Computed values

Crystal, Space group, System, Method, Remark, Result
SiGe (F-43m) with Be on 3.12% of the Si sites (7.3×10²⁰ cm⁻³), -, "ordered alloy, periodic array of neutral dopants, at the undoped r2SCAN lattice, no spin-orbit coupling", HSE06 on r2SCAN geometries, not checked against measurements, "rms hole–impurity matrix element times supercell volume at momentum transfer 0.57 Å⁻¹, 0.34 eV from the band edge 96 eV Å³"
B1-phase GaN with Li occupying 12.5% and Si occupying 25% of cation sites, -, "0 GPa, Ga30Si12Li6N48 quasirandom supercell, single configuration", LDA, the same calculation in r2SCAN+rVV10 missed its lab check, energy relative to the wurtzite phase 614.0 meV per formula unit
Co(tmeda)(C2H5)Cl(ads) + H(ads) → Co(tmeda)Cl(ads) + C2H6(ads) on Co(0001), -, tmeda: tetramethylethylenediamine, optB88-vdW//rev-vdW-DF2, "the same calculation in rev-vdW-DF2 missed its lab check; the barrier may be far too high, as the path may not begin at the reactant's lowest pose; further bonds break past the saddle", Ea relative to separately adsorbed reactants 1.10 eV
the gas-phase oxidative addition Mo(CH2CHCHCH2)2 + NH3 → MoH(CH2CHCHCH2)2(NH2), -, -, ωB97M-V//ωB97X-D3(BJ), this method missed its lab check on activation energies, singlet TS enthalpy relative to isolated reactants (T = 298 K) 18.5 kJ/mol
monoclinic ZrO2, P21/c, "Ca on Zr's site, charge -1, spin 1/2, about C1 symmetry, nucleus: Zr with 7 O at 2.05 to 2.26 Å, 4.77 Å from the atom with the most spin", DD-PBE0 on HSE06 geometries, this charge is never the stable one; the isotropic part lacks core polarization, axial hyperfine parameter b of ⁹¹Zr (defined by A∥ = a + 2b) -0.94 MHz
a-GaZnO (Ga:Zn = 2:1), -, "12 O atoms (those within 4 Å of the defect) at an O vacancy (charge 0; the missing O was bonded to 3 Ga; nearest metals Ga at 1.4 Å, Ga at 1.6 Å, Ga at 2.0 Å, Zn at 3.4 Å and Ga at 3.5 Å)", r2SCAN, not checked against measurements; a learned potential made the glass, average initial-state O 1s core-level binding energy shift relative to the same atoms in the defect-free structure -0.03 eV
β-Ga2O3, C2/m, "In on Ga's site next to In on Ga's site, charge 0, on the Ga site with 6 O at 1.94 to 2.07 Å, atom: O with 3 Ga at 1.85 to 1.95 Å, 3.3 Å from the defect", r2SCAN, -, O Bader charge q (ground state) -1.30 e; Bader charge difference Δq of O (defective minus pristine crystal) 0.00 e
Mg at the Σ9 (114)[1-10] symmetric tilt grain boundary in fcc Rh, -, "occupying Rh lattice sites, 0.82 solutes per nm²", r2SCAN, -, "minimum Mg-Rh distance 2.71 Å; net atomic charge of the Mg solute from Bader analysis 1.62 e; Δδn (normal expansion, relative to clean GB) 0.02 Å"
amorphous In-Zn oxide (In:Zn = 5:1), -, "In atom (bonded to 6 O at 2.06 to 2.61 Å), defect-free, quenched sample 4", HSE06 on r2SCAN geometries, "such values missed their lab check, which had only other elements; a learned potential made the glass", C_Q (e²qQ/h) of ¹¹⁵In 156 MHz
"ScF3(100), fivefold site", -, "ligand transfer F* + CCl4 → Cl* + CFCl3, which hands Cl to a top Sc atom (originally bonded to 5 F), cell area 1.62 nm²", r2SCAN+rVV10, -, zero-point energy change upon adsorption prior to reaction 0.02 eV; ZPE correction to the reaction energy (separated reactants → separated products) 0.03 eV
H loss from Si2H6* to give SiH3SiH2* and H* on the Si-terminated (112) facet of tetragonal-phase MoSi2 already carrying 16.9 F adatoms per nm², -, A = 1.24 nm², harmonic transition-state theory on rev-vdW-DF2, "this method missed its lab check on clean surfaces' barriers; the layer has a lower arrangement that the search missed; the surface itself rearranges; the layer rearranges into a higher form than its reference, and a lower one may exist; may include a further rebuilding of the surface", "common logarithm of the reaction probability per surface collision from the gas phase at 300 °C, layer blocking not included -12.5"
dissociation of adsorbed Si3H8 into adsorbed SiH3SiH2SiH2 and H on PF3-precovered Ni/Si-terminated NiSi(111) (2.6 PF3/nm²), -, A = 1.16 nm², rev-vdW-DF2, this method missed its lab check on clean surfaces' barriers; any barrier to entering the layer is left out, transition-state energy referenced to the vapour-phase reactant -0.25 eV
hydroxylated monoclinic HfO2 (-111) facet with 2.3 terminal OH and 2.3 μ-OH groups per nm², -, "surface O atom (bonded to 3 Hf, and to Zr of the adsorbate; 1.2 Å below the adsorbate-free surface's top heavy atom) beside the adsorbed product of the step O-Zr(C5H5)(NMe2)2* + H2O → O-Zr(C5H5)(NMe2)(OH)* + HNMe2 (earlier: ZrCp(NMe2)3 binds at O-H and loses NMe2 as HNMe2), θ = 0.76 nm⁻²", r2SCAN ΔSCF on r2SCAN+rVV10 geometries, "its lab check passed, but had no case like this; the product may have lower forms", "O 1s binding energy (referenced to the vacuum level of the adsorbate-free surface, calibrated to one measured line) 535.13 eV; binding energy offset of the oxygen 1s photoemission peak from the substrate's own peak -0.07 eV; ΔBE_initial(O 1s) vs. substrate peak -0.07 eV; relaxation contribution to the O 1s chemical shift with respect to the substrate peak 0.00 eV"
silicon carbide, "F-43m, cubic", "tin on the silicon sublattice at the C-core 90° Shockley partial dislocation, Burgers vector 1/6⟨112⟩, line along ⟨110⟩, glide plane (111), core structure: glide set, with the double-period reconstruction, one defect per 12.3 Å of line", HSE06 on r2SCAN geometries, not checked against measurements, "thermodynamically stable defect charge state at the core, midgap Fermi level 0.00 e; equilibrium charge state q in the bulk for EF = E_VBM + Eg/2 0.00 e"
reaction Al(CH3CH(CH2)CH3)(Cp)* → Al(CH3CH(CH2)CH3)* + (Cp)* on Al/Cu-terminated η2-CuAl(001) (axes b < c < a), -, -, harmonic transition-state theory on r2SCAN+rVV10//rev-vdW-DF2, the same calculation in rev-vdW-DF2 missed its lab check on barriers, "log10(kf/s⁻¹) at 200 °C 9.0; log10(kf/s⁻¹) at 300 °C 9.3; log10(kf/s⁻¹) at 400 °C 9.6; log10 of the site-normalized backward rate constant in s⁻¹ at unit coverages, 300 °C 7.5"
the reaction Ir(MeCp)(cod)* → Ir(MeCp)* + cod* on Ir(111) precovered with 5.6 NH per nm², -, "1.61 nm² cell, cod: 1,5-cyclooctadiene", optB88-vdW//rev-vdW-DF2, "the same calculation in rev-vdW-DF2 missed its lab check on clean surfaces' barriers; the layer has a lower arrangement that the search missed; the search may have missed a lower arrangement of the layer; the path may rise further; only an estimate, as no saddle converged", activation energy (Ea) relative to the adsorbed reactant state 2.21 eV; transition-state energy referenced to the vapour-phase reactant 0.90 eV